{"formula": "Pr2O2Te", "sg": "I4/mmm", "case": "(100) surface, 5.9 Å film", "xc": "PBEsol", "net magnetic moment μ [μB/atom]": 0.80}
{"formula": "Ru-Ni-Pt-Pd compound RuNi₂Pt₂Pd", "sg": "I4̄m2, #119", "xc": "HSE06", "net magnetic moment μ [μB/atom]": 0.71}
{"formula": "Hf₂CrN₃ (hafnium chromium nitride)", "sg": "Immm, #71", "case": "(0 0 1)-oriented surface, 18.4 Å slab", "xc": "r2SCAN+rVV10", "net magnetic moment μ [μB/atom]": 0.50}
{"formula": "Ba₂TmCu₃O₆ (barium thulium copper oxide)", "sg": "P4/mmm, #123", "case": "(1 0 1)-oriented surface, 7.3 Å slab", "xc": "PBEsol", "net magnetic moment μ [μB/atom]": 0.23}
{"formula": "Fe-Pd-Zn compound FePd₂Zn", "case": "(110)-oriented film, thickness ≈ 8 Å, Ag substituted for the outermost Zn", "xc": "PBEsol", "net magnetic moment μ [μB/atom]": 0.87}
{"formula": "AsC₂Cr₄Ge", "sg": "P6̄m2, #187", "case": "(112̄0)-oriented surface, 4.4 Å slab", "xc": "PBEsol", "net magnetic moment μ [μB/atom]": 0.48}
{"formula": "CeScSb", "sg": "I4/mmm", "case": "(001) surface, 8.1 Å film", "xc": "PBEsol", "net magnetic moment μ [μB/atom]": 0.81}
{"formula": "scheelite DyO₄V", "case": "(0 0 1)-oriented surface, 5.6 Å slab", "xc": "HSE06", "net magnetic moment μ [μB/atom]": 0.83}
{"formula": "CaMnFeGe₂ (calcium manganese iron germanide)", "sg": "I4̄m2, #119", "case": "(1 0 0)-oriented surface, 3.9 Å slab", "xc": "r2SCAN", "net magnetic moment μ [μB/atom]": 1.00}
{"formula": "IrCoGe₂ (iridium cobalt germanide)", "sg": "P4/mmm, #123", "case": "(1 1 0)-oriented surface, 4.1 Å slab", "xc": "vdW-DF2", "net magnetic moment μ [μB/atom]": 0.23}
{"formula": "FeN4", "sg": "P-1", "case": "(110) surface, 5.3 Å film", "xc": "HSE06", "net magnetic moment μ [μB/atom]": 0.53}
{"formula": "AgCo₂NiF₈ (silver cobalt nickel fluoride)", "case": "(010)-oriented film, thickness ≈ 10 Å, indices referred to the ordered cell, Cl substituted for the outermost F", "xc": "HSE06", "net magnetic moment μ [μB/atom]": 0.75}
{"formula": "SrCuMnSe₃ (strontium copper manganese selenide)", "sg": "Cmcm, #63", "xc": "HSE06", "net magnetic moment μ [μB/atom]": 0.67}
{"formula": "Ti-Mn-Ru-Sn compound TiMnRuSn", "sg": "F4̄3m, #216", "case": "(1 1 0)-oriented surface, 4.3 Å slab", "xc": "PBEsol+SOC", "remark": "doubtful", "net magnetic moment μ [μB/atom]": 0.66}
{"formula": "Fe8Co2Si", "sg": "C2/m", "xc": "PBEsol", "net magnetic moment μ [μB/atom]": 1.88}
{"formula": "Co-Fe compound CoFe", "sg": "Pm3̄m, #221", "case": "(1 1 0)-oriented surface, 4.0 Å slab", "xc": "PBEsol+SOC", "net magnetic moment μ [μB/atom]": 2.26}
{"formula": "Fe-Co-Pt-Ni compound Fe₂Co₂PtNi", "sg": "P3̄m1, #164", "case": "(101̄0)-oriented surface, 10.5 Å slab", "xc": "HSE06", "net magnetic moment μ [μB/atom]": 1.94}
{"formula": "BaIrGeO6", "sg": "P312", "case": "(11-20) surface, 10.2 Å film", "xc": "HSE06", "remark": "not the ground state", "net magnetic moment μ [μB/atom]": 0.22}
{"formula": "Fe2CoGe", "sg": "F-43m", "case": "(110) surface, 6.0 Å film", "xc": "PBEsol", "net magnetic moment μ [μB/atom]": 1.43}
{"formula": "M-GdO₄Ta", "case": "(0 1 0)-oriented surface, 16.5 Å slab", "xc": "PBEsol", "net magnetic moment μ [μB/atom]": 1.17}
{"formula": "Fe-Co-Ni compound Fe₃Co₂Ni", "sg": "P3m1, #156", "xc": "HISS", "remark": "not the ground state", "net magnetic moment μ [μB/atom]": 2.30}
{"formula": "NaRuBi₂O₆ (sodium ruthenium bismuth oxide)", "sg": "P2₁/c, #14", "case": "(0 0 1)-oriented surface, 16.0 Å slab", "xc": "HISS", "remark": "not the ground state", "net magnetic moment μ [μB/atom]": 0.30}
{"formula": "Sr₂MgRhO₆ (strontium magnesium rhodium oxide)", "sg": "I4/m, #87", "case": "(1 0 0)-oriented surface, 8.3 Å slab", "xc": "HSE06", "remark": "not the ground state", "net magnetic moment μ [μB/atom]": 0.30}
{"formula": "YMn₂Si (yttrium manganese silicide)", "sg": "R3m, #160", "case": "(112̄0)-oriented surface, 11.5 Å slab", "xc": "vdW-DF2", "net magnetic moment μ [μB/atom]": 0.23}